Calculated properties

| Formula | System | Theory | Remark | Result |
|---|---|---|---|---|
| Nb(110) with a terrace Cl coverage of 3.3 nm⁻² | etch step *NbO + *Cl → NbOCl(g) (the Nb is an adatom, and takes Cl from the terrace), A = 1.23 nm² per surface cell | RPBE//r2SCAN+rVV10 | not checked against measurements; its electronic state is in doubt | activation barrier 0.40 eV |
| H-passivated Si(001)-(2×1) with −3.0% biaxial in-plane strain | reaction C (second layer) + Si (top layer) → C (top layer) + Si (second layer) (direct exchange between the top two layers; the two bonded atoms swap places directly, with no adatom or vacancy to help), lateral cell area of 2.22 nm² | rev-vdW-DF2//r2SCAN+rVV10 | not checked against measurements | activation barrier 3.02 eV; reverse barrier 3.16 eV |
| Si(001)-(2×1) with no spectator adsorbates around the reaction site | reaction GeH3* → GeH2* + H* (decomposition of an adsorbed fragment; the group's H moves to a surface Si atom that is three or more bonds from its site, and its Ge atom bonds to a surface Si atom that is two bonds from its site) at the two atoms of one dimer (Ge-GeH3 and Ge-H), lateral cell area of 2.36 nm² | RPBE//r2SCAN+rVV10 | r2SCAN+rVV10 missed its lab check on barriers; a bare dimer is flat rather than buckled in some state; a lower path may exist; a spin crossing wasn't calculated; a structure isn't fully relaxed | activation barrier 0.76 eV; reverse barrier 1.23 eV |
| Si(100)-(2×1), with one F on each dimer atom | etch step (*Ge)2SiF2 + HF(g) → (*Ge)SiF3 + *GeH (HF breaking the Si-Ge back bond; once the site has reacted with 1 F2; Ge in place of two of the site's Si neighbours), 1.18 nm² cell | ωB97M-V//r2SCAN+rVV10 with a CCSD(T) cluster correction | r2SCAN+rVV10 missed its lab check on barriers | activation barrier (from the adsorbed state) 1.66 eV; transition-state energy (relative to the separated reactants) 1.35 eV; reverse barrier 2.45 eV; overall barrier (largest rise from any state to a later one) 1.66 eV |
| OH/NH-terminated β-Si3N4(0001) (6.0 OH/nm², 6.0 NH/nm²) | etch step (*N)2(*NH)SiF + HF(g) → (*N)2SiF2···*NH2 (HF adding across the Si-N back bond (to *NH)), 1.50 nm² slab model | HSE06-D3(BJ)//r2SCAN+rVV10 with a CCSD(T) cluster correction | r2SCAN+rVV10 missed its lab check on barriers; the surface is metastable, as it has a lower form | activation barrier (from the adsorbed state) 1.31 eV; transition-state energy (relative to the separated reactants) 0.96 eV; reverse barrier 0.51 eV |
| a-SiO2 with a surface OH coverage of 4.1 per nm² | reaction PH3 → PH2* + H* (with the H going to the surface's O, opening one of the surface's Si-O bonds), slab cell with a surface area of 1.45 nm² | optB88-vdW//r2SCAN+rVV10 | r2SCAN+rVV10 missed its lab check on barriers; one patch of a glass that a learned potential made; the slab has a lower form | activation barrier (from the adsorbed state) 2.44 eV; transition-state energy (relative to the separated reactants) 1.88 eV |
| bare TiN(100) | reaction [C4H9S]* + Mo(C6H6)2 → [C4H9S]Mo(C6H6)* + C6H6 at a full inhibitor layer of butanethiol (bound by BuSH → C4H9S* + ½ H2; 5.6 per nm²), 1.78 nm² cell | optB88-vdW//r2SCAN+rVV10 | not checked against measurements; from a constrained structure, not a true saddle; its electronic state is in doubt; the reference layer relaxed to a lower form | activation barrier (from the adsorbed state) 5.78 eV |
| B/P co-doped amorphous silica (3 B and 2 P per 14 Si, Si28B6P4O75 supercell) | reaction P-O + H2 → P-H + H-O of one molecule with one P-O bond, bond with min. ETS among those tested | PBE0-D3(BJ) on r2SCAN+rVV10 geometries | barely checked against measurements; the glass is a bond-switching model; probably about 0.2 eV too low, to judge by coupled cluster on molecules; a higher saddle may lie on the way; the H passes by way of another atom | activation barrier (from the molecule's lowest state beside the bond) 0.98 eV |
| bare TiC(100) | etch step HF(g) → F (on 1 Ti) + H (on 1 C) (HF breaking its H-F bond), 1.21 nm² cell | rev-vdW-DF2//r2SCAN+rVV10 | not checked against measurements | activation barrier (from the adsorbed state) 0.03 eV; transition-state energy (relative to the separated reactants) -0.43 eV; reverse barrier 0.66 eV |
| Ge(110) with a monolayer of H (one on each outermost Ge atom) | etch step (*Ge)(*GeH)2GeH + NH3(g) → (*Ge)(*GeH)GeH(NH2) + *GeH2 (NH3 breaking the Ge-Ge chain bond), 1.36 nm² slab model | HSE06-D3(BJ)//r2SCAN+rVV10 with a ωB97M-V cluster correction | r2SCAN+rVV10 missed its lab check on barriers | activation barrier (from the adsorbed state) 2.05 eV; transition-state energy (relative to the separated reactants) 1.88 eV; reverse barrier 0.72 eV; overall barrier (largest rise from any state to a later one) 2.05 eV |
| otherwise H-covered Si(001)-2×1 | reaction SiH2Cl2(g) → SiH2Cl* + Cl* (dissociative adsorption; SiH2Cl goes to the P atom and Cl to the Si atom) at the two atoms of one dimer (bare Si and bare P), 2.36 nm² cell | rev-vdW-DF2//r2SCAN+rVV10 | r2SCAN+rVV10 missed its lab check on barriers; a barrierless path may exist | activation barrier (from the adsorbed state) 0.94 eV; transition-state energy (relative to the separated reactants) 0.60 eV; reverse barrier 1.31 eV; overall barrier (largest rise from any state to a later one) 0.94 eV |
| Si32P4O74 model of phosphosilicate glass with one phosphorus atom per eight silicon atoms | reaction P-O + HCl → P-Cl + H-O of one molecule with one P-O bond, bond with min. ETS among those tested | PBE0-D3(BJ) on r2SCAN+rVV10 geometries | barely checked against measurements; the glass is a bond-switching model; probably about 0.2 eV too low, to judge by coupled cluster on molecules; a higher saddle may lie on the way | activation barrier (from the molecule's lowest state beside the bond) 1.55 eV |
| clean GaN(10-10) with one Al atom substituted at the nearest same-type surface site not bonded to the reaction site | reaction NH3(g) → NH2* + H* (dissociative adsorption; NH2 goes to the Ga atom and H to the N atom) at two bonded surface atoms (bare Ga and bare N), lateral cell area of 1.32 nm² | ωB97M-V//r2SCAN+rVV10 | r2SCAN+rVV10 missed its lab check on barriers; a higher saddle may lie on the way; the adsorbed state is at another site | activation barrier (from the adsorbed state) 1.26 eV |
| a-HfO2 with a surface OH coverage of 6.7 per nm² | reaction C6H11O* + H* → C6H12O at a full inhibitor layer of 3-hexyne (bound by hexyne + H* → C6H11*; 2.5 per nm²), slab cell with a surface area of 1.19 nm² | optB88-vdW//r2SCAN+rVV10 | r2SCAN+rVV10 missed its lab check on layers' densities and losses; one patch of a glass that a learned potential made | activation barrier 0.61 eV; reaction energy (to the adsorbed products) 0.39 eV; reaction energy (to the separated products) 1.75 eV; desorption energy of the gaseous product 1.36 eV |
| (100) surface of β-ZrF4 | ligand transfer F* + SiCl4 → Cl* + SiFCl3, which hands Cl to a top Zr atom (originally bonded to 6 F), A = 1.54 nm² per surface cell | HSE06-D3(BJ)//r2SCAN+rVV10 | r2SCAN+rVV10 missed its lab check on barriers | activation barrier (from the adsorbed state) 0.88 eV; transition-state energy (relative to the separated reactants) 0.33 eV; reverse barrier (from the adsorbed products) 0.98 eV; overall barrier (largest rise from any state to a later one, desorption included) 0.88 eV |
| clean W(110) | reaction BuCCH → C6H9* + H* (by C-H scission; BuCCH = 1-hexyne), slab cell with a surface area of 1.13 nm² | optB88-vdW//r2SCAN+rVV10 | r2SCAN+rVV10 missed its lab check on barriers | activation barrier (from the adsorbed state) 1.15 eV; transition-state energy (relative to the separated reactants) -3.29 eV |
| fluorinated α-Al2O3(1-102), with 8.2 terminal F and 8.2 bridging F per nm² | etch step *AlF3 + HCl(g) → *AlF3-Cl + H (on 1 O) (HCl splitting its H-Cl bond), 1.22 nm² cell | rev-vdW-DF2//r2SCAN+rVV10 | not checked against measurements; a higher saddle may lie on the way; a lower path may exist; a surface atom is also pulled from its site; the saddle covers only a later part of the step; the surface is metastable, as it has a lower form | activation barrier (from the adsorbed state) 2.13 eV; transition-state energy (relative to the separated reactants) 1.85 eV; overall barrier (largest rise from any state to a later one) 2.13 eV |
| amorphous Ta2O5 with 4.7 OH per nm² | reaction Ru(EtCp)(dmpd) → Ru(EtCp)* + dmpd* (Ru(EtCp)(dmpd) = (2,4-dimethylpentadienyl)(ethylcyclopentadienyl)ruthenium), 1.27 nm² cell | ωB97M-V//r2SCAN+rVV10 | r2SCAN+rVV10 missed its lab check on barriers; a lower path may exist; one patch of a glass that a learned potential made; the slab has a lower form | activation barrier (from the adsorbed state) 2.86 eV; transition-state energy (relative to the separated reactants) 1.29 eV |
| F-doped silicon oxide (SiOF) with 7 at.% F (amorphous Si36F8O68 model) | reaction Si-O + H2 → Si-H + H-O of one molecule with one Si-O bond, bond with min. ETS among those tested | PBE0-D3(BJ) on r2SCAN+rVV10 geometries | barely checked against measurements; the glass is a bond-switching model; probably about 0.2 eV too low, to judge by coupled cluster on molecules | activation barrier (from the molecule's lowest state beside the bond) 2.22 eV |
| otherwise H-covered AlN(0001) | reaction NH2* + H* → NH3(g) (recombinative desorption) at two neighbouring top atoms (Al-NH2 and Al-H), H on three top atoms in four, 1.00 nm² cell | RPBE//r2SCAN+rVV10 | r2SCAN+rVV10 missed its lab check on barriers; the path was followed in a higher electronic state; the surface rearranged as it relaxed | activation barrier 2.33 eV; reverse barrier (from the adsorbed products) 0.63 eV; overall barrier (largest rise from any state to a later one, desorption included) 3.31 eV |
| H-covered GaP(001)-2×2 | reaction Al(CH3)3(g) + H* → Al(CH3)2* + CH4(g) (exchange with a surface group; the molecule's C atom bonds to the surface group's H atom, and the rest of the molecule stays on the surface) at a surface P atom, one H per dimer, 1.18 nm² cell | rev-vdW-DF2//r2SCAN+rVV10 | not checked against measurements | activation barrier (from the adsorbed state) 0.80 eV; transition-state energy (relative to the separated reactants) -0.12 eV; reverse barrier (from the adsorbed products) 0.93 eV |
| Si(001)-(2×1):H surface, apart from the reacting sites | reaction SiHCl3(g) → SiHCl2* + Cl* (dissociative adsorption; SiHCl2 goes to the Si atom and Cl to the Ga atom) at the two atoms of one dimer (bare Si and bare Ga), lateral cell area of 2.36 nm² | RPBE//r2SCAN+rVV10 | r2SCAN+rVV10 missed its lab check on barriers | activation barrier (from the adsorbed state) 0.58 eV; transition-state energy (relative to the separated reactants) 0.71 eV; reverse barrier 1.36 eV; overall barrier (largest rise from any state to a later one) 0.71 eV |
| H/Al0.25Ga0.75N(0001), with the reaction site excluded from the H coverage | reaction CH3* + H* → CH4(g) (recombinative desorption) at two neighbouring top atoms (Ga-CH3 and Ga-H), H-covered to 0.75 monolayer, 1.04 nm² periodic surface cell | r2SCAN+rVV10 | this method missed its lab check on barriers; one random arrangement of the alloy | activation barrier 2.50 eV; reverse barrier (from the adsorbed products) 0.48 eV |
| clean Mo(110) | reaction MoOCl4 → MoOCl3* + Cl* (dissociative adsorption), lateral cell area of 1.12 nm² | r2SCAN+rVV10 | this method missed its lab check on barriers; no saddle was found | activation barrier (from the start of the path) 0.00 eV |
| clean NiAl(110) surface | etch step ClF3(g) → ClF (on 1 Al) + F (on 1 Al) + F (on 2 Al) (ClF3 breaking its Cl-F bond), A = 0.92 nm² per surface cell | r2SCAN+rVV10 | not checked against measurements; no saddle was found | activation barrier (from the start of the path) 0.00 eV |
| bare TiO2 anatase (101) | etch step CH3Cl(g) → CH3 (on 1 O) + Cl (on 1 Ti) (CH3Cl breaking its C-Cl bond), A = 1.16 nm² per surface cell | HSE06-D3(BJ)//r2SCAN+rVV10 | not checked against measurements | activation barrier (from the adsorbed state) 1.71 eV; transition-state energy (relative to the separated reactants) 1.06 eV; reverse barrier 1.89 eV; overall barrier (largest rise from any state to a later one) 1.71 eV |
| Re(0001) with a terrace F coverage of 8.6 nm⁻² | etch step *ReF3 + *F → ReF4(g) (the Re is an adatom, and takes F from the terrace), A = 1.05 nm² per surface cell | rev-vdW-DF2//r2SCAN+rVV10 | not checked against measurements; its electronic state is in doubt | activation barrier 0.44 eV; reverse barrier (from the adsorbed products) 0.56 eV |
| amorphous Si2N2O substrate exposing 1.7 NH2, 3.4 OH and 3.4 NH sites per square nanometer | reaction N-H* + MoF6 → N-MoF5* + HF, slab cell with a surface area of 1.18 nm² | optB88-vdW//r2SCAN+rVV10 | r2SCAN+rVV10 missed its lab check on barriers; includes a surface proton's move; its edge-sharing tetrahedra may be unusually reactive; one patch of a glass that a learned potential made; the slab has a lower form | activation barrier (from the adsorbed state) 1.15 eV |